Calculated properties

Within r2SCAN, an O atom (bonded to 1 In, 1 Ga and 1 Zn; 2.87 Å from the defect) at an O vacancy holding one H (charge -1; as H on metal; the missing O was bonded to 3 In and 1 Ga; nearest metals In at 1.6 Å, In at 1.8 Å, In at 2.2 Å, Zn at 3.5 Å and Ga at 3.6 Å) in amorphous form of InGaZnO₄ (remark: such values missed their lab check; a learned potential made the glass; metals trap two of the electrons, and in HSE06 such forms are almost never as stable as charge +1) is found to have a C_Q(¹⁷O) of 3.89 MHz and a quadrupolar asymmetry of 0.20.